{"formula": "ordered Al0.625Ga0.375P0.5As0.5", "sg": "P1, #1", "xc": "HISS+SOC", "density of electronic states g(E) within roughly 0.4 eV on either side of the Fermi level [states/eV per atom]": 0.207}
{"formula": "Ca3Cu2O5", "sg": "Immm", "case": "neutral O interstitial, 50-atom cell", "xc": "PBEsol", "density of electronic states g(E) within roughly 0.4 eV on either side of the Fermi level [states/eV per atom]": 0.207}
{"formula": "Pd2P", "sg": "P31m, #157", "case": "point defect Cu(Pd) (11-fold site), 1 out of 18", "xc": "r2SCAN", "remark": "doubtful: this method may have relaxed the cell to another structure than the given one", "density of electronic states g(E) within roughly 0.4 eV on either side of the Fermi level [states/eV per atom]": 0.470}
{"formula": "W2Mo4C5Si", "sg": "P3m1, #156", "case": "point defect W(Mo)^{0} (site 4 of 4), supercell size: 48 atoms", "xc": "r2SCAN+SOC", "density of electronic states g(E) within roughly 0.4 eV on either side of the Fermi level [states/eV per atom]": 0.319}
{"formula": "AuSn3Sb", "sg": "P1, #1", "case": "point defect O(i)^{0}, supercell size: 30 atoms", "xc": "HSE06", "density of electronic states g(E) within roughly 0.4 eV on either side of the Fermi level [states/eV per atom]": 0.373}
{"formula": "NbSn3S8", "case": "point defect V(Sn)^{0} (site 2 of 2) in a sheet, supercell size: 36 atoms", "xc": "r2SCAN", "density of electronic states g(E) within roughly 0.4 eV on either side of the Fermi level [states/eV per atom]": 0.280}
{"formula": "Mg4Au2Sn", "sg": "R-3m, #166", "case": "point defect In(Sn), 1 out of 4", "xc": "LDA", "density of electronic states g(E) within roughly 0.4 eV on either side of the Fermi level [states/eV per atom]": 0.332}
{"formula": "Mg5Sn2", "sg": "C2/c, #15", "xc": "r2SCAN", "density of electronic states g(E) within roughly 0.4 eV on either side of the Fermi level [states/eV per atom]": 0.354}